DFT results

compound & symmetry & case & theory & result \\
\hline
Ti4Ir2O & Fd-3m & - & r2SCAN meta-GGA & formation energy -1.43 eV per atom \\
rhombohedral BaSiF$_6$ & R$\bar{3}$m & - & r2SCAN+rVV10 & bulk modulus 68 GPa \\
hexagonal Ta$_4$TeS$_7$ & P6$_3$mc & - & r2SCAN+rVV10 & volume 20.8 Å³ per atom \\
hexagonal LiPb$_3$SiS$_4$Br$_3$ & P6$_3$ & - & HSE06 hybrid DFT & calculated least direct gap 3.71 eV; density 5.33 g/cm³; energy above competing phases -3 meV/atom \\
trigonal SrCuRhS$_3$ & P$\bar{3}$1m & - & r2SCAN meta-GGA & formation energy -1.05 eV per atom \\
trigonal SrCd$_2$As$_2$ & P$\bar{3}$m1 & - & r2SCAN meta-GGA & formation energy -0.79 eV per atom \\
Ti9Sn4C6 & P-3m1 & - & r2SCAN meta-GGA & shear modulus 106 GPa; Young's modulus 259 GPa \\
Ca2NbO4F & Pnma & - & HSE06 hybrid DFT & formation energy -3.24 eV per atom \\
cubic Y$_7$ThN$_8$ & P4$_3$32 & - & r2SCAN meta-GGA & shear modulus 120 GPa; Young's modulus 291 GPa \\
triclinic KLiCa$_2$Mg$_2$Mn$_2$V$_2$(PO$_4$)$_6$ & P1 & Vac$_\text{Mn}^{0}$, Mn-rich chemical potentials & r2SCAN+U & formation energy 0.74 eV \\
(11$\bar{3}$)-oriented monoclinic Sr$_2$InTaO$_6$ surface & P2$_1$/c & - & r2SCAN meta-GGA & surface energy 1.40 J/m² \\
monoclinic MgZnAs$_2$ & C2/m & - & r2SCAN+rVV10 & density 5.01 g/cm³; energy above competing phases 121 meV/atom; cohesive energy 2.74 eV/atom; states at Fermi level 0.07 per eV per atom \\